Calculated properties

With PBEsol on HSE06 geometries, we obtain for a Hf substitutional on Al paired with a N substitutional on O in theta-Al₂O₃ (charge -1, spin 1/2, on the Al site with 6 O at a mean 1.93 Å and the O site with 4 Al at a mean 1.93 Å, about Cs symmetry, nucleus: Al with 6 O at 1.80 to 1.97 Å, 3.06 Å from the atom with the most spin, mean of 2 alike) (remark: the isotropic part lacks core polarization) an isotropic ²⁷Al HFCC of 77.3 MHz and a ²⁷Al dipolar hyperfine coupling b (A∥ = a_iso + 2b) of 1.55 MHz.
Calculations on Mg on Al's site next to Y on Al's site in wurtzite AlN [P63mc] (charge +1, spin 1, about C1 symmetry, nucleus: Al with 4 N at 1.86 to 1.94 Å, 4.69 Å from the atom with the most spin) with PBEsol on HSE06 geometries (remark: the isotropic part lacks core polarization) yield an isotropic ²⁷Al HFCC of -8.18 MHz and a ²⁷Al dipolar hyperfine coupling b (A∥ = a_iso + 2b) of 0.73 MHz.